Calculated properties

3R-MoS$_{2}$, free-standing 2D crystal, 4-layer slab / rVV10 / mean NN distance 2.435 angstrom / distance between the outermost atomic planes 21.66 angstrom / mean interlayer d-spacing 6.170 angstrom
GaSc2Al3N6 (Amm2) / PBE / calculated width of the largest electronic gap close to E$_{F}$ 1.616 eV / calculated highest occupied to lowest unoccupied eigenvalue gap 1.616 eV